formula	space group	case	theory	ΔE_f [eV atom⁻¹]
TiW2O6	P-1, triclinic	-	r2SCAN+U	-2.40
Pd6Sc5Te18	C2/m, monoclinic	no spin	r2SCAN+rVV10	-0.77